{"compound": "V2W3Ru", "space_group": "I4_1/amd, no. 141", "method": "r2SCAN", "remark": "metallic, and in good metals electrons carry most of the heat", "Pugh ratio (K/G)": 2.23, "longitudinal wave speed cL [km/s]": 5.61, "shear sound velocity [km/s]": 2.97, "average elastic wave velocity vm [km/s]": 3.32, "Debye temperature (ΘD) [K]": 404, "minimum phonon thermal conductivity [W/(m K)]": 1.1}
{"compound": "Na2LiI2Br", "space_group": "Cmc2_1, no. 36", "method": "r²SCAN+rVV10", "nearest-neighbour Li–Br distance [Å]": 2.54, "nearest-neighbour Na–Br distance [Å]": 2.87, "nearest-neighbour Li–I distance [Å]": 2.91}
{"compound": "Sc6C2OS3", "space_group": "C2/m", "method": "r2SCAN", "unscreened plasma energy of the conduction electrons [eV]": 4.00, "unscreened plasma energy (minimum over polarisation directions) [eV]": 3.52, "ħω of the lowest plasmon [eV]": 12.17, "total solar absorptance of an opaque surface [%]": 62, "visible light transmittance of a 10 nm film [%]": 59, "width of the hyperbolic region [eV]": 0.12}
{"compound": "Y(TeO3)Cl", "space_group": "Pnma, no. 62", "method": "r2SCAN", "formation energy from the elements [eV atom⁻¹]": -2.34}
{"compound": "LaAuInGa", "space_group": "F-43m, no. 216", "method": "r2SCAN", "gallium 4p density of states at the Fermi energy per eV per gallium atom": 0.34}
{"compound": "Sr3Pt2P4", "space_group": "C2/m, no. 12", "method": "r2SCAN", "shear modulus [GPa]": 48.5, "E [GPa]": 122, "Poisson's ratio σ": 0.26, "density [g/cm^3]": 6.65, "K [GPa]": 81.3, "universal anisotropy index A^U": 0.29}
{"compound": "SrMg3TiN4", "space_group": "Cm", "method": "r2SCAN", "average QTAIM atomic volume of Sr [Å3]": 17.2, "average QTAIM atomic volume of Mg [Å3]": 5.3, "average QTAIM atomic volume of Ti [Å3]": 8.8, "average QTAIM atomic volume of N [Å3]": 19.7}
{"compound": "Cs3MnCl5", "space_group": "I4/mcm, no. 140", "method": "r²SCAN+U+rVV10", "Pugh ratio (K/G)": 1.77, "longitudinal wave speed cL [km/s]": 2.86, "shear sound velocity [km/s]": 1.62, "average elastic wave velocity vm [km/s]": 1.81, "Debye temperature (ΘD) [K]": 166, "minimum phonon thermal conductivity [W/(m K)]": 0.33}
{"compound": "K3Cu2O4", "space_group": "Cmcm, no. 63", "method": "r2SCAN", "formation energy from the elements [eV atom⁻¹]": -1.22}
{"compound": "Y4Pd2O", "space_group": "P21/m", "method": "r2SCAN", "V/N [Å3/atom]": 23.6}
{"compound": "KBiZnTe3", "space_group": "P2_1/m, no. 11", "method": "r²SCAN+rVV10", "EFG tensor eigenvalue Vzz for K [×10²¹ V/m²]": 0.21, "quadrupole asymmetry parameter for potassium": 0.74, "magnitude of CQ(K) [MHz]": 0.313, "position of the highest-frequency peak in the potassium NQR spectrum [MHz]": 0.170, "EFG tensor eigenvalue Vzz for Bi [×10²¹ V/m²]": -6.65, "quadrupole asymmetry parameter for bismuth": 0.58}
{"compound": "Rb2Sm2US6", "space_group": "C2/m, no. 12", "method": "r²SCAN+rVV10", "nearest-neighbour U–S distance [Å]": 2.71, "nearest-neighbour Sm–S distance [Å]": 2.80, "nearest-neighbour Rb–S distance [Å]": 3.34}
{"compound": "Pd2P2O7", "space_group": "C2/c, no. 15", "method": "r2SCAN", "elastic stiffness constant C44 [GPa]": 67.8, "elastic stiffness constant C55 [GPa]": 47.0, "elastic stiffness constant C66 [GPa]": 46.4, "elastic stiffness constant C15 [GPa]": -14.5, "elastic stiffness constant C25 [GPa]": 21.2, "elastic stiffness constant C35 [GPa]": 16.5}
{"compound": "Ag3Sb3O6(PO4)2", "space_group": "P21/c", "method": "r²SCAN + spin-orbit coupling", "spin splitting of the valence band [meV]": 0.00, "linear spin-splitting coefficient for holes [eV Å]": 0.00, "magnitude of the conduction-band spin splitting [meV]": 0.00, "linear spin-splitting coefficient of the conduction band [eV Å]": 0.00}
{"compound": "SrOsF6", "space_group": "P-1, no. 2", "method": "r²SCAN shifted to the HSE06 gap", "long-wavelength refractive index": 1.64, "ion-clamped dielectric constant": 2.69, "optical constant n at 589 nm": 1.66, "long-wavelength birefringence": 0.066, "optical birefringence at 589 nm": 0.070, "optical absorption edge at 1 μm⁻¹ (direct transitions only) [eV]": 3.77}
{"compound": "C10H8MnN14", "space_group": "P-1, no. 2", "method": "HSE06", "calculated smallest valence-to-conduction band separation at the same k-point [eV]": 2.85}